DFT results

In3GaO6 [R-3], Cl on O's site, site 18f at 0.02 0.2 0.4
functional: HSE06
ε(+/0) − Ev: 2.97 eV
Ec − ε(+/0): 0.02 eV

ThNBr [P4/nmm], Th vacancy
functional: r2SCAN+rVV10 with HSE06 band edges
E_ZPL (hole capture, initial charge 0): 2.03 eV
Franck–Condon shift for hole capture at charge 0: 1.02 eV
mean phonon energy ħω for hole capture at q = 0: 104 meV
classical nonradiative hole-trapping barrier (defect charge 0 before capture): 0.25 eV
PL peak position for radiative hole capture by the 0 charge state: 1.01 eV
PL FWHM (300 K, hole capture, initial charge 0): 0.78 eV